DFT results

r2SCAN+rVV10 run on Pb2SnSe3 (Immm), (100) surface, 6.4 Å film (remark: doubtful: it includes the strain energy of another functional's geometry) finished: surface energy σ = 0.67 J/m²